Simulation summary

the reactant complex of the gas-phase ligand exchange WH(O)2Cl + AlH3 → WH2(O)2 + AlH2Cl, singlet
functional: PBE0-D3(BJ)//ωB97X-D3(BJ)
remark: not checked against measurements
enthalpy change from the free reactants at 298 K: -120.1 kJ/mol

monoclinic hafnium dioxide [P2<sub>1</sub>/c], W on the Hf site adjacent to Zr on the Hf site, charge 0, spin 1, about C1 symmetry, nucleus: Zr with 7 O at 2.04 to 2.27 Å, part of the defect, 3.91 Å from the atom with the most spin
functional: r2SCAN on HSE06 geometries
atomic spin population (Voronoi partitioning): 0.019 electrons

amorphous In-Ga-Zn oxide (In:Ga:Zn = 1:3:2), Zn atom (bonded to 4 O; 3.36 Å from the defect) at interstitial H (charge -1; as a hydroxyl; nearest metals Zn at 2.4 Å, Ga at 2.4 Å, In at 2.7 Å, Zn at 2.8 Å and Zn at 2.8 Å)
functional: HSE06 on r2SCAN geometries
remark: such values missed their lab check; a learned potential made the glass; metals trap two of the electrons, and in HSE06 such forms are almost never as stable as charge +1
zinc-67 quadrupolar coupling C_Q: 16.7 MHz

SiO<sub>2</sub>/Si<sub>0.75</sub>Ge<sub>0.25</sub>(001) strained to Si, Si atom (bonded to 3 Si at 2.35 to 2.43 Å; 2.0 Å from the defect's centre; 6.6 Å into the Si0.75Ge0.25 from the interface) at a Ge vacancy (charge -1; spin moment 1 μB; 7.7 Å into the Si0.75Ge0.25 from the interface) in a stack
functional: PBEsol ΔSCF on HSE06 geometries
remark: atoms' shifts narrowly missed their lab check; one small model of the interface; the alloy is an ordered stand-in; the frozen core made Si's shifts 12% too large in test molecules
Si 2p binding energy shift due to initial-state effects, relative to the line averaged over the Si<sub>0.75</sub>Ge<sub>0.25</sub> interior before the defect is introduced: -0.30 eV
Si 2p core-level shift due to final-state screening, measured from the interior average of the Si<sub>0.75</sub>Ge<sub>0.25</sub> with the defect absent: -0.26 eV

elemental silicon (Si) [Fd-3m], ruthenium replacing silicon at the Shockley partial of 90° character, Burgers vector 1/6⟨112⟩, line along ⟨110⟩, glide plane (111), core structure: glide set, with the single-period reconstruction, one defect per 15.4 Å of line
functional: HSE06 on r2SCAN geometries
remark: the same calculation in r2SCAN missed its lab check
defect–dislocation binding energy at E<sub>F</sub> = E<sub>V</sub> + 0.1 eV, positive for attraction: 0.77 eV
defect–dislocation binding energy at E<sub>F</sub> = E<sub>V</sub> + 0.98 eV, positive for attraction: 1.23 eV

amorphous form of In<sub>2</sub>O<sub>3</sub>, O atom (bonded to 4 In; 3.21 Å from the defect) at interstitial H (charge -1; as H on metal; nearest metals In at 1.9 Å, In at 2.0 Å, In at 2.9 Å, In at 3.3 Å and In at 3.4 Å)
functional: DFT (r2SCAN)
remark: not checked against measurements; a learned potential made the glass; the structure isn't a minimum in HSE06; usually not the lowest form at this charge; without the cell's charged background, about 0.2 eV higher per unit of positive charge; with the core hole its sign may differ
initial-state ΔBE(O 1s) vs. the O mean in the defect-free film: 0.01 eV
initial-state contribution to the O 1s binding energy shift, referenced to the same atom with no defect present: -0.27 eV

rutile stannic oxide, Co on the Sn site, defect conc. 1E20/cm³, zero charge, 1 unpaired e⁻, directional avg.
functional: PBEsol (partly with r2SCAN force constants) + T-matrix and Boltzmann transport
remark: the same calculation in r2SCAN missed its lab check; leaves out scattering by the defect's spin or reorientation; sensitive to a small gap between the defect's levels
phononic thermal conductivity k<sub>ph</sub> at 200 K: 48.7 W m⁻¹ K⁻¹
phononic thermal conductivity k<sub>ph</sub> at 400 K: 23.4 W m⁻¹ K⁻¹
phononic thermal conductivity k<sub>ph</sub> at 600 K: 15.4 W m⁻¹ K⁻¹

Lu-substituted polar orthorhombic Hf<sub>0.5</sub>Zr<sub>0.5</sub>O<sub>2</sub> with Lu on 6.25% of cation sites and 1.56% of the O sites vacant to compensate it, +2% biaxially strained (111) film, disorder represented by a single Hf<sub>15</sub>Zr<sub>15</sub>Lu<sub>2</sub>O<sub>63</sub> SQS, concerted polarization flip along the tetragonal pathway
functional: DFT (r2SCAN)
remark: the same calculation in r2SCAN+rVV10 missed its lab check; real films switch at far lower fields
intrinsic switching field from the maximum slope of the energy path, forward: 7.1 MV/cm
intrinsic E<sub>c</sub> from the steepest slope of the path (backward): 6.4 MV/cm

B1 magnesia, Li on the Mg site adjacent to Li on the Mg site, charge -1, spin 1/2, about C2v symmetry, nucleus: Mg with 6 O at 2.07 to 2.13 Å, 2.13 Å from the atom with the most spin, mean of 2 alike
functional: DD-PBE0 on HSE06 geometries
remark: HSE06, which gave the structure, may spread the hole too far
²⁵Mg quadrupolar coupling constant C<sub>Q</sub>: 3.82 MHz
atomic spin population (Voronoi partitioning): -0.005 electrons

Ti<sub>2</sub>CN [I4<sub>1</sub>/amd], F at a vacancy trap on the C sublattice
functional: PBEsol on rescaled r2SCAN geometries
remark: not checked against measurements; the lowest interstitial has a host atom off its site, which may take a high barrier to reach; in the undisturbed crystal it would dissolve less, bind to vacancies much more strongly and perhaps move faster; the lone vacancy reconstructs, with one N atom moved from its own site to a site of C
log10 of the vacancy concentration per host atom required to trap 50% of the F at 100 °C: -59.8
log10 of the vacancy concentration per host atom required to trap 50% of the F at 400 °C: -33.1
log10 of the vacancy concentration per host atom required to trap 50% of the F at 800 °C: -20.7

fragmentation of surface-bound [Al(CH<sub>3</sub>CH(CH<sub>2</sub>)CH<sub>3</sub>)2(acac)] into Al(CH<sub>3</sub>CH(CH<sub>2</sub>)CH<sub>3</sub>)2 and acac adsorbates on the aluminum/ruthenium-terminated (110) facet of RuAl, acac: acetylacetonate
functional: harmonic transition-state theory on r2SCAN+rVV10//rev-vdW-DF2
remark: the same calculation in rev-vdW-DF2 missed its lab check on barriers; the barrier may be too low, as DFT didn't follow the whole path; DFT didn't follow the whole path; the slab's lower magnetic state isn't used
200 °C forward rate constant, log10(k/s⁻¹): 1.0
300 °C forward rate constant, log10(k/s⁻¹): 3.3
400 °C forward rate constant, log10(k/s⁻¹): 5.0
log10 of the reverse rate constant in s⁻¹ at 300 °C, per site at unit coverages: 5.5
log10 of the reactive sticking coefficient at 300 °C: 0.0

4H-SiC [P63mc], P on C's site next to interstitial C, on the hexagonal site of C, net spin 1 μB at charge 0 and 0 μB at charge -1
functional: HISS
remark: such values missed their lab check
emission bandwidth at 0 K for electron capture by a center of charge 0: 0.37 eV
FWHM at 0 K of the luminescence from hole capture by a centre of charge -1: 0.44 eV

O on N's site with added H near the interface of Si3N4 on the polar faces of GaN, d = 3.9 Å into GaN, interface 1: Ga-polar GaN(0001)/Si<sub>3</sub>N<sub>4</sub>
functional: DFT (r2SCAN)
remark: one site in one model; not checked against measurements
passivation reaction energy relative to H<sub>2</sub> molecules, with the Fermi level at GaN midgap (negative if exothermic): 1.22 eV

bare tetragonal SrTiO3(001), TiO2-ended, ordered monolayer of the carboxylic acid C5H10O2 (R-COOH → RCOO* + H*, R = butyl, H* on a surface anion), surface density 3.3 molecules per nm², 1 in each cell
functional: rev-vdW-DF2
remark: this kind of calculation missed its lab check
film thickness from the topmost atom of the uncoated substrate to the topmost atom of the monolayer, ignoring hydrogen: 4.7 Å

COOH on Ir(211) precovered with C5HF6O2 (hfac) at 1.6 per nm², 1.82 nm² cell, hfac: hexafluoroacetylacetonate
functional: r2SCAN+rVV10//rev-vdW-DF2
remark: the same calculation in rev-vdW-DF2 missed its lab check on clean surfaces; the clean surface's cell may differ in width
ΔE<sub>ads</sub> relative to the clean surface (positive = weaker adsorption): -0.15 eV

amorphous GaZnO_x (Ga/Zn = 1/1), O atom (bonded to 2 Ga and 1 Zn; 2.70 Å from the defect) at an O vacancy (charge 0; the missing O was bonded to 2 Ga and 1 Zn; nearest metals Ga at 1.2 Å, Ga at 1.6 Å, Zn at 2.1 Å, Zn at 2.8 Å and Ga at 3.2 Å)
functional: DFT (r2SCAN)
remark: such values missed their lab check; a learned potential made the glass; the sign means little, as η is near 1
¹⁷O quadrupole coupling constant (C_Q): -4.25 MHz
electric field gradient asymmetry parameter: 0.91